{"compound": "Ge2BiSb3Te8", "system": "freestanding sheet, +2.25% biaxial strain in its plane", "method": "PBE0@PBE", "calculated minimum direct band gap [eV]": 1.313}
{"compound": "MoSi2-type OsAl2", "system": "-1.6% biaxial strain in the (001) plane", "method": "GW (G0W0 from PBE)", "calculated minimum direct band gap [eV]": 1.871}
{"compound": "NaBiSSe", "space_group": "I41md, #109", "system": "-1.5% biaxial strain in the (110) plane", "method": "TPSS", "calculated minimum direct band gap [eV]": 0.908}
{"compound": "Sb2Se2Te", "space_group": "R-3m, #166", "system": "+2% biaxial strain in the (0001) plane, other dimensions held", "method": "r2SCAN+rVV10", "calculated minimum direct band gap [eV]": 0.344}